DFT results

crystal & symmetry & system & functional & result & experiment \\
\hline
ScIr2O6 & P21/m & - & DFT (r2SCAN) & density 8.66 g/cm³; energy above competing phases 83 meV/atom; cohesive energy 5.55 eV/atom & - \\
Zr9Ta9C14 & C2/m & no spin & DFT (r2SCAN) & density 10.12 g/cm³; cohesive energy 8.03 eV/atom; states at Fermi level 0.241 per eV per atom & - \\
AgCuInGaTe₄ & I-4, #82 & - & DFT (r2SCAN) & density 5.90 g/cm³; energy above competing phases 6 meV/atom; cohesive energy 2.99 eV/atom & - \\
CuCd₂GaTe₄ & I-4, #82 & - & r²SCAN+rVV10 & density 5.91 g/cm³; energy above competing phases 12 meV/atom; cohesive energy 2.89 eV/atom & - \\
LaMgHg & P-62m, #189 & - & r²SCAN+rVV10 & density 7.54 g/cm³; energy above competing phases -54 meV/atom; cohesive energy 2.75 eV/atom; states at Fermi level 0.76 per eV per atom & - \\
Ru4Ir3 & P63/m & - & DFT (r2SCAN) & density 16.87 g/cm³; energy above competing phases 16 meV/atom; cohesive energy 6.67 eV/atom; states at Fermi level 0.74 per eV per atom & - \\
SrIn₂Bi₂ & P6₃/mmc, #194 & - & DFT (r2SCAN) & density 6.74 g/cm³; energy above competing phases -20 meV/atom; cohesive energy 2.73 eV/atom; states at Fermi level 0.03 per eV per atom & - \\
Mg2GeO4 & Fd-3m & - & r²SCAN+rVV10 & density 4.41 g/cm³; energy above competing phases -21 meV/atom; cohesive energy 5.35 eV/atom & density = 4.389 g/cm³ (spinel, single crystal, 298 K) \\
Sc₅SbS₄ & Immm, #71 & - & DFT (r2SCAN) & density 4.10 g/cm³; energy above competing phases 81 meV/atom; cohesive energy 5.30 eV/atom; states at Fermi level 0.50 per eV per atom & - \\
Cs₄TlBi₃ & Pmm2, #25 & - & DFT (r2SCAN) & density 5.40 g/cm³; energy above competing phases 28 meV/atom; cohesive energy 1.92 eV/atom; states at Fermi level 0.22 per eV per atom & - \\
Ra₄Co₃O₁₀ & P2₁/c, #14 & - & DFT (r2SCAN) & density 8.34 g/cm³; energy above competing phases 48 meV/atom; cohesive energy 4.87 eV/atom & - \\
Rb16Fe15PdF48 & Fmmm & - & r²SCAN+U & density 4.56 g/cm³; energy above competing phases 23 meV/atom & - \\
NiRhGe₂ & P2₁/m, #11 & - & DFT (r2SCAN) & density 8.86 g/cm³; energy above competing phases 3 meV/atom; cohesive energy 4.87 eV/atom; states at Fermi level 0.30 per eV per atom & - \\
Ti₂₄CN₁₅ & R3, #146 & no spin & DFT (r2SCAN) & density 5.09 g/cm³; cohesive energy 6.36 eV/atom; states at Fermi level 0.44 per eV per atom & - \\
Ti₄VAl₂CN₂ & R3m, #160 & - & DFT (r2SCAN) & density 4.59 g/cm³; energy above competing phases 3 meV/atom; cohesive energy 5.97 eV/atom; states at Fermi level 0.45 per eV per atom & - \\
CrTi₄S₈ & C2/m, #12 & - & DFT (r2SCAN) & density 3.54 g/cm³; energy above competing phases -5 meV/atom; cohesive energy 5.03 eV/atom; states at Fermi level 0.39 per eV per atom & - \\